DFT results

Formula & System & Theory & Remark & Average outward relaxation of the first-neighbor shell around the defect [angstrom] & Maximum host-atom displacement [angstrom] \\
\hline
inverse trirutile WCr2O6 & neutral Cr-site vacancy, 36-atom supercell & r2SCAN & not the ground state & 0.138 & 0.261 \\